Computed values

- 3-atom Sn cluster on the β-Si3N4(10-10) surface with NH2 and NH groups at 4.5 and 4.5 per nm², respectively, without surface reaction: r²SCAN+rVV10 (remark: this method missed its lab check; may include a change of the surface itself) heaped or upright form energy, taken relative to the flat-lying form 0.08 eV